Calculated properties

| Crystal | Space group | Theory | Result |
|---|---|---|---|
| LaY2Ir9 | R-3m | DFT (r2SCAN) | interband contribution to ε$_2$ at 0.5 eV 115; interband contribution to ε$_2$ at 0.75 eV 62; interband contribution to ε$_2$ at 1 eV 54; interband contribution to ε$_2$ at 1.25 eV 50; interband contribution to ε$_2$ at 1.5 eV 47; interband contribution to ε$_2$ at 2 eV 31 |
| MgIn$_2$Sn$_5$ intermetallic | Imm2 | DFT (r2SCAN) | unscreened Drude plasma energy 7.33 eV; lowest unscreened intraband plasma energy over electric-field directions 7.25 eV; lowest-energy plasmon 12.55 eV; quasi-static Q$_{LSPR}$ (−ε$_1$/ε$_2$) at 633 nm 1.8; fraction of incident sunlight absorbed by an opaque specimen 13 %; daylight transmittance of a 10 nm film 12 % |
| K$_3$Ac$_3$NpO$_8$ (potassium actinium neptunium oxide) | R$\bar{3}$m | DFT (r2SCAN) | magnetic polarization J 0.11 T |
| Ag$_4$NiF$_7$ (silver nickel fluoride) | P$\bar{1}$ | hybrid DFT (HSE06) | calculated bandgap 0.0 eV |